Calculated properties

Formula & Space group & Method & Bulk modulus B0 [GPa] \\
\hline
hexagonal intermetallic AuZn3 & P-6m2, no. 187 & MACE-MPA-0 (machine-learned potential) & 78 \\